{"compound": "Bi3Ru2Co4Mn3", "space_group": "Imm2, orthorhombic", "method": "DFT (PBEsol)", "density of states within about 0.4 eV of the Fermi level [states/eV per atom]": 0.553, "spin polarisation near the Fermi level [%]": 27.23, "highest zone-centre vibration of the computed cell [cm⁻¹]": 221.3, "largest spin moment on one atom [μB]": 3.522, "energy of mixing from MnRu2Bi and MnCo2Bi in the Fm-3m structure [meV/atom]": 24.23}
{"compound": "SrCoO6Cl", "space_group": "P312", "method": "PET-OMat-S (machine-learned potential)", "bulk modulus [GPa]": 111}
{"compound": "AlSr2O4", "space_group": "I4/mmm, tetragonal", "method": "DFT (PBEsol)", "remark": "doubtful: the average over energy may be far from the value at the Fermi level itself, and can even change the other way", "density of states within about 0.2 eV of the Fermi level [states/eV per atom]": 1.050}
{"compound": "SnSi5C6", "space_group": "Pmm2, orthorhombic", "method": "DFT (PBEsol)", "volume [Å³/atom]": 11.1}
{"compound": "tetragonal WO3", "space_group": "P4/nmm, tetragonal", "system": "sheared by +4.5% between the [001] and [110] axes", "method": "DFT (PBEsol)", "remark": "without LO-TO splitting", "highest zone-center phonon frequency [cm-1]": 1033}
{"compound": "TiAuZn", "space_group": "P-3m1", "system": "on the lattice of TiRhZn", "method": "HSE06 hybrid DFT", "density of states within about 0.2 eV of the Fermi level [states/eV per atom]": 0.392}
{"compound": "Co8Mo", "space_group": "I4/mmm, tetragonal", "method": "DFT (PBEsol)", "elastic constant C13 [GPa]": 204.8, "elastic constant C33 [GPa]": 350.2, "elastic constant C44 [GPa]": 175.4, "largest spin moment on one atom [μB]": 1.288, "Poisson's ratio (Hill average)": 0.289, "longitudinal speed of sound in a polycrystal [km/s]": 6.506}
{"compound": "Nb3SnS8", "space_group": "P-3m1", "method": "r2SCAN+D3(BJ)", "density of states within about 0.4 eV of the Fermi level [states/eV per atom]": 0.453, "highest zone-centre vibration of the computed cell [cm⁻¹]": 340.4}
{"compound": "Lu3GaC", "space_group": "Pm-3m", "method": "HSE06 hybrid DFT", "formation energy [eV/atom]": -0.64}
{"compound": "V7Ge", "space_group": "Pm-3", "method": "OFR2", "density of states within about 0.2 eV of the Fermi level [states/eV per atom]": 0.923}
{"compound": "VNb4N5", "space_group": "P-6m2", "method": "DFT (PBEsol)", "bulk modulus [GPa]": 337}
{"compound": "YAuAgAl", "space_group": "Imm2", "method": "DFT (PBEsol)", "calculated band gap [eV]": 0.00}
{"compound": "TaV2C", "space_group": "Cmcm", "method": "vdW-DF3-opt2", "density of states within about 0.2 eV of the Fermi level [states/eV per atom]": 0.446}
{"compound": "AlIn4PAs4", "space_group": "Imm2, orthorhombic", "method": "DFT (PBEsol)", "lowest optical phonon at the zone centre (negative if imaginary) [cm⁻¹]": 43.78}
{"compound": "SnSi3O8", "space_group": "Pmmm, orthorhombic", "system": "using the GeSi3O8 cell parameters", "method": "r2SCAN meta-GGA", "calculated band gap [eV]": 5.20}
{"compound": "ZnBeGe2Sb3P", "space_group": "P1, triclinic", "system": "using the BeZnSi2Sb3P cell parameters", "method": "GW (G₀W₀@r2SCAN)", "calculated band gap [eV]": 0.72}
{"compound": "rhombohedral Ni3C", "system": "[11-20] axis strained uniaxially by -1%", "method": "DFT (PBEsol)", "volume [Å³/atom]": 9.5}
{"compound": "CsKS", "space_group": "R-3m", "method": "TASK", "remark": "doubtful", "hole mass (harmonic mean over directions) [m_e]": 3.710}
{"compound": "Cr3C", "space_group": "Immm, orthorhombic", "method": "HSEsol", "calculated band gap [eV]": 0.00}
{"compound": "Mg3Cd2HgS6", "space_group": "P3m1", "method": "HSE06 hybrid DFT", "formation energy [eV/atom]": -1.09}
{"compound": "GePb3C3Sn", "space_group": "Pmm2, orthorhombic", "method": "rVV10", "bulk modulus [GPa]": 63}
{"compound": "NiAs-type MgSe", "method": "DFT (PBEsol)", "volume [Å³/atom]": 20.3}
{"compound": "NiCoIr2", "space_group": "C2/m, monoclinic", "system": "[100] axis strained uniaxially by +0.75%", "method": "N12", "density of states within about 0.2 eV of the Fermi level [states/eV per atom]": 1.489, "mean Fermi velocity [10⁵ m/s]": 3.028, "spin polarisation near the Fermi level [%]": -11.17, "largest spin moment on one atom [μB]": 1.344, "energy relative to the unstrained cell [meV/atom]": 0.808, "uniaxial stress, positive in tension [GPa]": 2.995}
{"compound": "In5P2As3", "space_group": "Cm, monoclinic", "system": "at a pressure of 3 GPa", "method": "HSE06 hybrid DFT", "longest distance from In to its first shell of neighbours [Å]": 2.607, "change in volume [%]": -4.268}